Calculated properties

gaseous CH3OO (name: methylperoxyl radical) was studied in ωB97M-V//ωB97X-D3(BJ), where its adiabatic electron affinity (AEA) equals 1.03 eV. P on Hf's site in 1T-HfS2 (P-3m1) was studied in DD-RSH-CAM (remark: this charge state isn't settled), where its r_min(P–S), charge state q = +1 equals 2.26 Å, its displacement of P from the lattice site in charge state +1 equals 0.00 Å, its r_min(P–S), charge state q = -1 equals 2.39 Å and its displacement of P from the lattice site in charge state -1 equals 0.01 Å. The etch step (*N)2(*NH)Si(OH) + HF(g) → (*N)2(*NH)SiF + H2O(g) (HF replacing OH, with a neighbouring group of the surface as the proton's relay) on β-Si3N4(0001) with 6.0 OH and 6.0 NH per nm² (1.50 nm² cell) was studied in HSE06-D3(BJ)//r²SCAN+rVV10 (remark: one edge is a state of the slab's back; the surface is metastable, as it has a lower form), where its theoretical band gap of the thin slab before the reaction step, including surface states equals 5.02 eV, its E_HOMO (slab, before reaction, vs. vacuum) equals -7.26 eV, its position of the slab's lowest empty level prior to reaction, with the vacuum level set to zero equals -2.24 eV, its theoretical thin-slab band gap including surface states after the reaction step and removal of any gaseous product equals 4.99 eV, its position of the slab's highest occupied electronic level after the step and loss of any gaseous product (vacuum level set to zero) equals -7.22 eV and its E_LUMO of the reacted slab (E_vac = 0, any gas product removed) equals -2.23 eV. Within r²SCAN+rVV10 on rescaled rev-vdW-DF2 geometries, an interstitial O atom beneath the Al3Ti(110) surface with Al termination (O areal density 1.4 nm⁻², energetically preferred site between 2.15 and 5 Å deep) (remark: the same calculation in rev-vdW-DF2 missed its lab check on pure metals) is found to have an absorption energy (O referenced to gas-phase H2O − H2, negative = exothermic) of -0.27 eV and a ΔE relative to on-surface O of 1.78 eV.